Relaxed structures from a DFT study of NH2 adsorbed on Ir(111) precovered with 1.9 hfac per nm²

They can include metastable forms and reference structures, such as a clean host or a free molecule. Learned potentials proposed many of the starting structures, and made any amorphous part.

A slab (C15F18H5Ir150NO6), relaxed in rev-vdW-DF2 with the first 100 atoms held:
195
Lattice="13.643 0 0 -6.8215 11.8152 0 0 0 30" pbc="T T F"
Ir 1.364 0.788 6
Ir 4.093 0.788 6
Ir 6.821 0.788 6
Ir 9.55 0.788 6
Ir 12.279 0.788 6
Ir 0 3.151 6
Ir 2.729 3.151 6
Ir 5.457 3.151 6
Ir 8.186 3.151 6
Ir 10.914 3.151 6
Ir -1.364 5.514 6
Ir 1.364 5.514 6
Ir 4.093 5.514 6
Ir 6.822 5.514 6
Ir 9.55 5.514 6
Ir -2.729 7.877 6
Ir 0 7.877 6
Ir 2.729 7.877 6
Ir 5.457 7.877 6
Ir 8.186 7.877 6
Ir -4.093 10.24 6
Ir -1.364 10.24 6
Ir 1.364 10.24 6
Ir 4.093 10.24 6
Ir 6.822 10.24 6
Ir 0 0 8.228
Ir 2.729 0 8.228
Ir 5.457 0 8.228
Ir 8.186 0 8.228
Ir 10.914 0 8.228
Ir -1.364 2.363 8.228
Ir 1.364 2.363 8.228
Ir 4.093 2.363 8.228
Ir 6.822 2.363 8.228
Ir 9.55 2.363 8.228
Ir -2.729 4.726 8.228
Ir 0 4.726 8.228
Ir 2.729 4.726 8.228
Ir 5.457 4.726 8.228
Ir 8.186 4.726 8.228
Ir -4.093 7.089 8.228
Ir -1.364 7.089 8.228
Ir 1.364 7.089 8.228
Ir 4.093 7.089 8.228
Ir 6.821 7.089 8.228
Ir -5.457 9.452 8.228
Ir -2.729 9.452 8.228
Ir 0 9.452 8.228
Ir 2.729 9.452 8.228
Ir 5.457 9.452 8.228
Ir 0 1.575 10.456
Ir 2.729 1.575 10.456
Ir 5.457 1.575 10.456
Ir 8.186 1.575 10.456
Ir 10.914 1.575 10.456
Ir -1.364 3.938 10.456
Ir 1.364 3.938 10.456
Ir 4.093 3.938 10.456
Ir 6.822 3.938 10.456
Ir 9.55 3.938 10.456
Ir -2.729 6.301 10.456
Ir 0 6.301 10.456
Ir 2.729 6.301 10.456
Ir 5.457 6.301 10.456
Ir 8.186 6.301 10.456
Ir -4.093 8.665 10.456
Ir -1.364 8.665 10.456
Ir 1.364 8.665 10.456
Ir 4.093 8.665 10.456
Ir 6.821 8.665 10.456
Ir -5.457 11.027 10.456
Ir -2.729 11.027 10.456
Ir 0 11.027 10.456
Ir 2.729 11.027 10.456
Ir 5.457 11.027 10.456
Ir 1.364 0.788 12.684
Ir 4.093 0.788 12.684
Ir 6.821 0.788 12.684
Ir 9.55 0.788 12.684
Ir 12.279 0.788 12.684
Ir 0 3.151 12.684
Ir 2.729 3.151 12.684
Ir 5.457 3.151 12.684
Ir 8.186 3.151 12.684
Ir 10.914 3.151 12.684
Ir -1.364 5.514 12.684
Ir 1.364 5.514 12.684
Ir 4.093 5.514 12.684
Ir 6.822 5.514 12.684
Ir 9.55 5.514 12.684
Ir -2.729 7.877 12.684
Ir 0 7.877 12.684
Ir 2.729 7.877 12.684
Ir 5.457 7.877 12.684
Ir 8.186 7.877 12.684
Ir -4.093 10.24 12.684
Ir -1.364 10.24 12.684
Ir 1.364 10.24 12.684
Ir 4.093 10.24 12.684
Ir 6.822 10.24 12.684
Ir -0.001 0.009 14.9
Ir 2.719 0.005 14.883
Ir 5.461 0.007 14.901
Ir 8.176 0.011 14.918
Ir 10.914 0.009 14.896
Ir 9.552 2.347 14.936
Ir -1.362 2.36 14.889
Ir 1.351 2.368 14.931
Ir 4.094 2.377 14.937
Ir 6.816 2.36 14.915
Ir 0.023 4.734 14.905
Ir 2.731 4.73 14.913
Ir 8.168 4.718 14.929
Ir 10.911 4.717 14.876
Ir -1.351 7.084 14.899
Ir 1.369 7.082 14.898
Ir 4.102 7.065 14.926
Ir 6.827 7.076 14.91
Ir 9.543 7.088 14.896
Ir -2.744 9.445 14.905
Ir 5.47 9.436 14.883
Ir 8.185 9.431 14.918
Ir 0.002 9.47 14.905
Ir 2.737 9.455 14.883
Ir 5.458 4.719 14.98
Ir -1.356 3.988 17.039
Ir -2.718 6.288 17.043
Ir -1.367 8.668 17.043
Ir 1.381 8.693 17.045
Ir -2.756 11.026 17.049
Ir 5.454 10.966 17.036
Ir 2.69 1.521 17.065
Ir 4.083 3.888 17.117
Ir 6.869 3.958 17.114
Ir 9.604 3.953 17.061
Ir -0.029 6.314 17.12
Ir 5.419 6.323 17.115
Ir -4.082 8.699 17.128
Ir 4.066 8.701 17.055
Ir -5.477 11.019 17.077
Ir 0.015 11 17.13
Ir 2.737 11.037 17.074
Ir 5.434 1.529 17.157
Ir -0.019 1.574 17.183
Ir 8.197 1.589 17.186
Ir 10.944 1.58 17.177
Ir 1.382 3.935 17.185
Ir 2.701 6.34 17.153
Ir 8.233 6.303 17.155
Ir 6.798 8.65 17.187
N 12.282 1.547 18.792
O 7.251 3.565 19.048
C 7.44 2.196 19.111
O 3.563 3.773 19.055
C 2.28 4.288 19.114
O 5.571 6.848 19.052
C 6.661 7.698 19.111
C 6.029 1.557 19.236
C 2.425 5.83 19.237
O 0.128 6.584 19.212
C 7.924 6.8 19.235
O -3.905 8.4 19.208
O -0.306 11.004 19.211
H 12.279 0.706 19.379
H -1.356 2.381 19.39
C 5.93 0.19 19.701
C 1.288 6.598 19.701
C 9.155 7.404 19.706
H 5.366 2.238 19.788
H 7.669 5.885 19.791
H 3.346 6.069 19.789
F 5.288 9.379 20.147
F 1.596 2.261 20.205
F 9.539 2.61 20.203
C 8.38 1.916 20.301
C 1.568 3.607 20.3
C 6.431 8.666 20.291
F 8.696 0.604 20.415
F 0.259 3.98 20.4
F 7.447 9.553 20.437
F 9.99 5.45 20.762
F 2.621 8.228 20.806
F 3.93 0.633 20.922
C -3.79 6.787 20.943
C 1.468 7.531 20.924
C -1.774 11.691 20.935
F 0.455 8.398 21.035
F -2.135 10.401 20.962
F -2.578 7.315 21.144
F 7.79 2.291 21.464
F 2.164 3.941 21.469
F 6.327 7.976 21.453
F 9.102 6.985 22.047
F 5.735 0.156 22.065
F 1.535 6.795 22.055

A slab (C15F18H5Ir150NO6), relaxed in rev-vdW-DF2 with the first 100 atoms held:
195
Lattice="13.643 0 0 -6.8215 11.8152 0 0 0 30" pbc="T T F"
Ir 1.364 0.788 6
Ir 4.093 0.788 6
Ir 6.821 0.788 6
Ir 9.55 0.788 6
Ir 12.279 0.788 6
Ir 0 3.151 6
Ir 2.729 3.151 6
Ir 5.457 3.151 6
Ir 8.186 3.151 6
Ir 10.914 3.151 6
Ir -1.364 5.514 6
Ir 1.364 5.514 6
Ir 4.093 5.514 6
Ir 6.822 5.514 6
Ir 9.55 5.514 6
Ir -2.729 7.877 6
Ir 0 7.877 6
Ir 2.729 7.877 6
Ir 5.457 7.877 6
Ir 8.186 7.877 6
Ir -4.093 10.24 6
Ir -1.364 10.24 6
Ir 1.364 10.24 6
Ir 4.093 10.24 6
Ir 6.822 10.24 6
Ir 0 0 8.228
Ir 2.729 0 8.228
Ir 5.457 0 8.228
Ir 8.186 0 8.228
Ir 10.914 0 8.228
Ir -1.364 2.363 8.228
Ir 1.364 2.363 8.228
Ir 4.093 2.363 8.228
Ir 6.822 2.363 8.228
Ir 9.55 2.363 8.228
Ir -2.729 4.726 8.228
Ir 0 4.726 8.228
Ir 2.729 4.726 8.228
Ir 5.457 4.726 8.228
Ir 8.186 4.726 8.228
Ir -4.093 7.089 8.228
Ir -1.364 7.089 8.228
Ir 1.364 7.089 8.228
Ir 4.093 7.089 8.228
Ir 6.821 7.089 8.228
Ir -5.457 9.452 8.228
Ir -2.729 9.452 8.228
Ir 0 9.452 8.228
Ir 2.729 9.452 8.228
Ir 5.457 9.452 8.228
Ir 0 1.575 10.456
Ir 2.729 1.575 10.456
Ir 5.457 1.575 10.456
Ir 8.186 1.575 10.456
Ir 10.914 1.575 10.456
Ir -1.364 3.938 10.456
Ir 1.364 3.938 10.456
Ir 4.093 3.938 10.456
Ir 6.822 3.938 10.456
Ir 9.55 3.938 10.456
Ir -2.729 6.301 10.456
Ir 0 6.301 10.456
Ir 2.729 6.301 10.456
Ir 5.457 6.301 10.456
Ir 8.186 6.301 10.456
Ir -4.093 8.665 10.456
Ir -1.364 8.665 10.456
Ir 1.364 8.665 10.456
Ir 4.093 8.665 10.456
Ir 6.821 8.665 10.456
Ir -5.457 11.027 10.456
Ir -2.729 11.027 10.456
Ir 0 11.027 10.456
Ir 2.729 11.027 10.456
Ir 5.457 11.027 10.456
Ir 1.364 0.788 12.684
Ir 4.093 0.788 12.684
Ir 6.821 0.788 12.684
Ir 9.55 0.788 12.684
Ir 12.279 0.788 12.684
Ir 0 3.151 12.684
Ir 2.729 3.151 12.684
Ir 5.457 3.151 12.684
Ir 8.186 3.151 12.684
Ir 10.914 3.151 12.684
Ir -1.364 5.514 12.684
Ir 1.364 5.514 12.684
Ir 4.093 5.514 12.684
Ir 6.822 5.514 12.684
Ir 9.55 5.514 12.684
Ir -2.729 7.877 12.684
Ir 0 7.877 12.684
Ir 2.729 7.877 12.684
Ir 5.457 7.877 12.684
Ir 8.186 7.877 12.684
Ir -4.093 10.24 12.684
Ir -1.364 10.24 12.684
Ir 1.364 10.24 12.684
Ir 4.093 10.24 12.684
Ir 6.822 10.24 12.684
Ir 8.209 0.008 14.905
Ir 10.917 0.004 14.913
Ir 12.288 2.339 14.926
Ir 1.369 2.35 14.911
Ir 4.085 2.362 14.897
Ir 6.835 2.358 14.9
Ir 9.555 2.356 14.898
Ir -2.72 4.729 14.883
Ir 0.012 4.71 14.883
Ir 2.728 4.705 14.917
Ir 5.442 4.718 14.905
Ir 8.188 4.744 14.905
Ir -1.365 7.099 14.896
Ir 1.364 7.098 14.899
Ir 4.083 7.094 14.883
Ir 6.825 7.096 14.901
Ir 9.541 7.1 14.918
Ir -2.727 9.436 14.937
Ir 0.002 9.449 14.889
Ir 8.181 9.449 14.916
Ir 2.715 9.457 14.931
Ir 5.458 9.466 14.937
Ir -4.111 11.807 14.929
Ir -1.368 11.806 14.876
Ir 6.823 11.808 14.98
Ir 5.468 1.562 17.044
Ir 6.819 3.941 17.043
Ir 9.567 3.966 17.045
Ir -0.003 6.24 17.036
Ir 5.43 6.3 17.049
Ir 0.009 11.078 17.039
Ir -0.038 1.597 17.116
Ir 8.158 1.588 17.121
Ir -1.391 3.975 17.055
Ir 4.104 3.973 17.128
Ir -2.721 6.311 17.074
Ir 2.709 6.293 17.077
Ir 8.201 6.274 17.129
Ir 4.054 8.611 17.065
Ir -5.41 11.047 17.114
Ir -2.675 11.042 17.062
Ir 5.448 10.977 17.117
Ir 2.776 1.577 17.156
Ir 10.887 1.613 17.153
Ir 1.34 3.925 17.186
Ir 6.798 8.618 17.157
Ir -4.081 8.678 17.186
Ir -1.334 8.669 17.177
Ir 1.346 8.663 17.183
Ir 2.746 11.024 17.185
N 0.003 8.636 18.792
O -5.029 10.653 19.049
O 0.114 2.124 19.052
C 1.204 2.974 19.111
C -4.839 9.285 19.111
O 4.926 10.859 19.055
C 3.643 11.376 19.113
C 10.613 1.102 19.237
O 8.317 1.857 19.211
C 2.466 2.075 19.236
O 4.277 3.677 19.207
O 7.879 6.277 19.209
C 7.393 8.645 19.236
H 0 7.795 19.379
H 0.008 9.469 19.39
C 9.477 1.872 19.699
C 3.698 2.677 19.704
C 7.295 7.278 19.702
H 2.211 1.16 19.791
H 11.534 1.34 19.788
H 6.73 9.326 19.789
F -0.174 4.647 20.151
F 2.963 9.35 20.21
F -2.74 9.698 20.203
C 0.974 3.942 20.29
C -3.899 9.005 20.301
C 2.93 10.697 20.3
F 1.986 4.835 20.429
F -3.583 7.692 20.415
F 1.62 11.065 20.395
F 4.436 0.72 20.835
C 4.401 2.069 20.943
C 9.65 2.804 20.925
F 10.846 3.431 20.871
C 6.417 6.962 20.939
F 5.301 7.723 20.932
F 8.685 3.731 20.975
F 6.054 5.672 20.964
F 5.656 2.517 21.069
F 0.882 3.253 21.453
F -4.489 9.38 21.464
F 3.522 11.038 21.469
F 9.607 2.072 22.06
F 3.711 2.384 22.061
F 7.11 7.237 22.067

A slab (C15F18H5Ir150NO6), relaxed in rev-vdW-DF2 with the first 100 atoms held:
195
Lattice="13.643 0 0 -6.8215 11.8152 0 0 0 30" pbc="T T F"
Ir 1.364 0.788 6
Ir 4.093 0.788 6
Ir 6.821 0.788 6
Ir 9.55 0.788 6
Ir 12.279 0.788 6
Ir 0 3.151 6
Ir 2.729 3.151 6
Ir 5.457 3.151 6
Ir 8.186 3.151 6
Ir 10.914 3.151 6
Ir -1.364 5.514 6
Ir 1.364 5.514 6
Ir 4.093 5.514 6
Ir 6.822 5.514 6
Ir 9.55 5.514 6
Ir -2.729 7.877 6
Ir 0 7.877 6
Ir 2.729 7.877 6
Ir 5.457 7.877 6
Ir 8.186 7.877 6
Ir -4.093 10.24 6
Ir -1.364 10.24 6
Ir 1.364 10.24 6
Ir 4.093 10.24 6
Ir 6.822 10.24 6
Ir 0 0 8.228
Ir 2.729 0 8.228
Ir 5.457 0 8.228
Ir 8.186 0 8.228
Ir 10.914 0 8.228
Ir -1.364 2.363 8.228
Ir 1.364 2.363 8.228
Ir 4.093 2.363 8.228
Ir 6.822 2.363 8.228
Ir 9.55 2.363 8.228
Ir -2.729 4.726 8.228
Ir 0 4.726 8.228
Ir 2.729 4.726 8.228
Ir 5.457 4.726 8.228
Ir 8.186 4.726 8.228
Ir -4.093 7.089 8.228
Ir -1.364 7.089 8.228
Ir 1.364 7.089 8.228
Ir 4.093 7.089 8.228
Ir 6.821 7.089 8.228
Ir -5.457 9.452 8.228
Ir -2.729 9.452 8.228
Ir 0 9.452 8.228
Ir 2.729 9.452 8.228
Ir 5.457 9.452 8.228
Ir 0 1.575 10.456
Ir 2.729 1.575 10.456
Ir 5.457 1.575 10.456
Ir 8.186 1.575 10.456
Ir 10.914 1.575 10.456
Ir -1.364 3.938 10.456
Ir 1.364 3.938 10.456
Ir 4.093 3.938 10.456
Ir 6.822 3.938 10.456
Ir 9.55 3.938 10.456
Ir -2.729 6.301 10.456
Ir 0 6.301 10.456
Ir 2.729 6.301 10.456
Ir 5.457 6.301 10.456
Ir 8.186 6.301 10.456
Ir -4.093 8.665 10.456
Ir -1.364 8.665 10.456
Ir 1.364 8.665 10.456
Ir 4.093 8.665 10.456
Ir 6.821 8.665 10.456
Ir -5.457 11.027 10.456
Ir -2.729 11.027 10.456
Ir 0 11.027 10.456
Ir 2.729 11.027 10.456
Ir 5.457 11.027 10.456
Ir 1.364 0.788 12.684
Ir 4.093 0.788 12.684
Ir 6.821 0.788 12.684
Ir 9.55 0.788 12.684
Ir 12.279 0.788 12.684
Ir 0 3.151 12.684
Ir 2.729 3.151 12.684
Ir 5.457 3.151 12.684
Ir 8.186 3.151 12.684
Ir 10.914 3.151 12.684
Ir -1.364 5.514 12.684
Ir 1.364 5.514 12.684
Ir 4.093 5.514 12.684
Ir 6.822 5.514 12.684
Ir 9.55 5.514 12.684
Ir -2.729 7.877 12.684
Ir 0 7.877 12.684
Ir 2.729 7.877 12.684
Ir 5.457 7.877 12.684
Ir 8.186 7.877 12.684
Ir -4.093 10.24 12.684
Ir -1.364 10.24 12.684
Ir 1.364 10.24 12.684
Ir 4.093 10.24 12.684
Ir 6.822 10.24 12.684
Ir -0.005 0.01 14.93
Ir 2.731 0.016 14.891
Ir 8.197 0.004 14.894
Ir 10.939 0.002 14.919
Ir 6.811 2.346 14.921
Ir -1.361 2.38 14.921
Ir 1.365 2.358 14.947
Ir 4.088 2.367 14.915
Ir 9.566 2.359 14.933
Ir 0.005 4.715 14.915
Ir 2.725 4.72 14.908
Ir 5.441 4.716 14.907
Ir 8.186 4.714 14.904
Ir 10.896 4.723 14.9
Ir -1.381 7.076 14.88
Ir 1.373 7.109 14.917
Ir 4.098 7.12 14.91
Ir 6.824 7.068 14.91
Ir 9.544 7.064 14.91
Ir -0.002 9.45 14.879
Ir 5.452 9.45 14.893
Ir -5.457 9.453 14.898
Ir -2.732 9.452 14.878
Ir 2.742 9.459 14.899
Ir 5.487 0.001 14.959
Ir 0.005 6.335 17.035
Ir 6.842 8.646 17.043
Ir 5.477 1.535 17.138
Ir 8.196 1.58 17.069
Ir 1.356 3.943 17.113
Ir 6.793 3.929 17.054
Ir -1.349 4.009 17.057
Ir 2.73 6.316 17.056
Ir 5.443 6.3 17.067
Ir 8.172 6.318 17.124
Ir -1.414 8.644 17.053
Ir 1.305 8.627 17.087
Ir -4.1 8.669 17.071
Ir -5.427 11.007 17.075
Ir -2.752 10.98 17.058
Ir 0.001 10.971 17.121
Ir 5.463 10.965 17.078
Ir 2.716 11.073 17.104
Ir 2.744 1.545 17.176
Ir -0.015 1.56 17.171
Ir 10.937 1.586 17.165
Ir 9.501 3.924 17.163
Ir 4.094 3.976 17.186
Ir -2.72 6.292 17.191
Ir 4.078 8.652 17.338
N 12.284 1.586 18.768
O 0.989 9.826 18.826
O -1.492 4.44 19.022
C 2.287 10.393 19.036
O 4.915 1.395 19.064
C 3.629 1.883 19.11
C -2.563 5.319 19.104
O 5.317 10.647 19.097
O 1.447 4.17 19.183
C 9.808 4.441 19.247
O 8.01 6.054 19.209
H -1.349 2.457 19.32
C 3.745 3.443 19.252
C 3.275 9.277 19.263
C 4.703 9.465 19.302
H 12.255 0.747 19.363
C 8.59 5.063 19.72
H 10.05 3.543 19.831
C 2.566 4.118 19.755
H 2.883 8.421 19.825
H 4.63 3.663 19.861
F 7.963 0.427 20.046
F 6.81 8.561 19.983
F -1.121 6.93 20.143
C 2.154 11.365 20.221
F -3.847 11.665 20.202
C 2.914 1.192 20.291
C -2.289 6.267 20.288
F 5.043 7.31 20.324
C 5.491 8.585 20.281
F 10.105 0.265 20.44
F 1.604 1.544 20.377
F -3.273 7.183 20.448
F 2.228 6.165 20.9
F 7.938 3.142 20.966
C 7.907 4.493 20.986
C 2.567 4.868 21.11
F 6.625 4.884 21.069
F -2.206 5.556 21.443
F 1.895 10.671 21.358
F 3.495 1.553 21.465
F 5.37 9.102 21.527
F 3.768 4.84 21.709
F 1.657 4.327 21.938
F 8.558 4.916 22.09

A slab (C15F18H5Ir150NO6), relaxed in rev-vdW-DF2 with the first 100 atoms held:
195
Lattice="13.643 0 0 -6.8215 11.8152 0 0 0 30" pbc="T T F"
Ir 1.364 0.788 6
Ir 4.093 0.788 6
Ir 6.821 0.788 6
Ir 9.55 0.788 6
Ir 12.279 0.788 6
Ir 0 3.151 6
Ir 2.729 3.151 6
Ir 5.457 3.151 6
Ir 8.186 3.151 6
Ir 10.914 3.151 6
Ir -1.364 5.514 6
Ir 1.364 5.514 6
Ir 4.093 5.514 6
Ir 6.822 5.514 6
Ir 9.55 5.514 6
Ir -2.729 7.877 6
Ir 0 7.877 6
Ir 2.729 7.877 6
Ir 5.457 7.877 6
Ir 8.186 7.877 6
Ir -4.093 10.24 6
Ir -1.364 10.24 6
Ir 1.364 10.24 6
Ir 4.093 10.24 6
Ir 6.822 10.24 6
Ir 0 0 8.228
Ir 2.729 0 8.228
Ir 5.457 0 8.228
Ir 8.186 0 8.228
Ir 10.914 0 8.228
Ir -1.364 2.363 8.228
Ir 1.364 2.363 8.228
Ir 4.093 2.363 8.228
Ir 6.822 2.363 8.228
Ir 9.55 2.363 8.228
Ir -2.729 4.726 8.228
Ir 0 4.726 8.228
Ir 2.729 4.726 8.228
Ir 5.457 4.726 8.228
Ir 8.186 4.726 8.228
Ir -4.093 7.089 8.228
Ir -1.364 7.089 8.228
Ir 1.364 7.089 8.228
Ir 4.093 7.089 8.228
Ir 6.821 7.089 8.228
Ir -5.457 9.452 8.228
Ir -2.729 9.452 8.228
Ir 0 9.452 8.228
Ir 2.729 9.452 8.228
Ir 5.457 9.452 8.228
Ir 0 1.575 10.456
Ir 2.729 1.575 10.456
Ir 5.457 1.575 10.456
Ir 8.186 1.575 10.456
Ir 10.914 1.575 10.456
Ir -1.364 3.938 10.456
Ir 1.364 3.938 10.456
Ir 4.093 3.938 10.456
Ir 6.822 3.938 10.456
Ir 9.55 3.938 10.456
Ir -2.729 6.301 10.456
Ir 0 6.301 10.456
Ir 2.729 6.301 10.456
Ir 5.457 6.301 10.456
Ir 8.186 6.301 10.456
Ir -4.093 8.665 10.456
Ir -1.364 8.665 10.456
Ir 1.364 8.665 10.456
Ir 4.093 8.665 10.456
Ir 6.821 8.665 10.456
Ir -5.457 11.027 10.456
Ir -2.729 11.027 10.456
Ir 0 11.027 10.456
Ir 2.729 11.027 10.456
Ir 5.457 11.027 10.456
Ir 1.364 0.788 12.684
Ir 4.093 0.788 12.684
Ir 6.821 0.788 12.684
Ir 9.55 0.788 12.684
Ir 12.279 0.788 12.684
Ir 0 3.151 12.684
Ir 2.729 3.151 12.684
Ir 5.457 3.151 12.684
Ir 8.186 3.151 12.684
Ir 10.914 3.151 12.684
Ir -1.364 5.514 12.684
Ir 1.364 5.514 12.684
Ir 4.093 5.514 12.684
Ir 6.822 5.514 12.684
Ir 9.55 5.514 12.684
Ir -2.729 7.877 12.684
Ir 0 7.877 12.684
Ir 2.729 7.877 12.684
Ir 5.457 7.877 12.684
Ir 8.186 7.877 12.684
Ir -4.093 10.24 12.684
Ir -1.364 10.24 12.684
Ir 1.364 10.24 12.684
Ir 4.093 10.24 12.684
Ir 6.822 10.24 12.684
Ir 0.006 0.006 14.897
Ir 2.717 0.017 14.922
Ir 5.456 0.023 14.92
Ir 10.911 0.002 14.877
Ir -1.358 2.383 14.924
Ir 1.356 2.364 14.913
Ir 4.084 2.351 14.916
Ir 6.82 2.366 14.888
Ir 9.556 2.384 14.894
Ir -2.732 4.737 14.912
Ir 2.704 4.728 14.918
Ir 5.464 4.714 14.888
Ir 8.187 4.724 14.949
Ir -1.359 7.078 14.93
Ir 1.363 7.086 14.909
Ir 4.084 7.088 14.899
Ir 6.834 7.077 14.906
Ir 9.549 7.08 14.904
Ir 0.007 9.446 14.897
Ir 2.728 9.432 14.913
Ir 5.444 9.442 14.903
Ir -5.456 9.471 14.908
Ir -2.721 9.465 14.89
Ir 1.363 11.811 14.882
Ir -0.005 4.729 14.976
Ir 8.239 1.533 17.047
Ir 4.087 3.978 17.026
Ir 5.459 6.29 17.044
Ir -4.083 8.694 17.049
Ir 6.82 8.665 17.047
Ir 5.433 11.024 17.043
Ir -0.023 1.532 17.136
Ir 10.897 1.527 17.052
Ir -1.377 3.892 17.109
Ir 1.398 3.965 17.111
Ir -2.758 6.342 17.15
Ir -0.046 6.338 17.114
Ir 8.142 6.298 17.129
Ir -1.393 8.719 17.063
Ir 4.108 8.691 17.128
Ir -5.443 11.003 17.137
Ir 0.007 11.034 17.075
Ir 2.711 11.02 17.072
Ir -2.716 11.061 17.077
Ir 2.719 1.606 17.215
Ir 5.493 1.571 17.193
Ir 6.824 3.898 17.157
Ir 9.577 3.916 17.192
Ir 2.761 6.313 17.152
Ir 1.335 8.669 17.191
N 6.168 2.757 18.78
C 1.919 2.214 19.127
O 1.72 3.577 19.062
O -1.874 3.785 19.05
C 10.482 4.287 19.117
O 0.107 6.855 19.051
C 1.194 7.706 19.113
C 0.505 1.556 19.212
C -3.032 5.833 19.235
O 8.31 6.58 19.213
C 2.462 6.805 19.23
O 4.281 8.398 19.208
O -5.774 11.019 19.224
H 6.908 2.355 19.364
H 5.443 3.161 19.38
C 0.451 0.2 19.714
C 9.465 6.582 19.711
C 3.68 7.42 19.721
H -0.168 2.232 19.755
H 2.203 5.894 19.789
H -2.115 6.08 19.79
F 9.753 2.252 20.168
F -0.181 9.366 20.167
C 9.795 3.598 20.312
C 0.966 8.665 20.299
F 3.314 0.682 20.372
C 2.781 1.92 20.375
F 1.98 9.554 20.443
F 3.8 2.812 20.502
F 8.514 4.024 20.489
F 4.943 5.624 20.584
F 5.465 10.77 20.606
F -2.94 8.309 20.763
C 4.377 6.809 20.959
C -4.001 7.49 20.953
C 6.421 11.66 20.959
F 8.558 8.24 21.178
F 5.342 7.601 21.433
F 12.636 0.923 21.486
F 2.034 2.033 21.505
F 10.463 3.856 21.46
F 0.88 7.966 21.459
F 3.497 6.551 21.943
F 7.197 11.096 21.904
F -3.759 6.735 22.047
